{"formula": "InP(001)-2×2:H", "case": "neutral O atom on P's site, 1 H/dimer, cell area 1.39 nm²", "xc": "r2SCAN+rVV10", "remark": "a structure isn't fully relaxed", "mean length of the O atom's bonds to the host (in the top atomic layer (a threefold site next to one anion)) [Å]": 2.10}